{"formula": "lithium barium antimonide (LiBaSb)", "sg": "Pnma, orthorhombic", "xc": "r2SCAN+rVV10, averaged at 300 K", "direction-averaged hole mass [mₑ]": 0.51}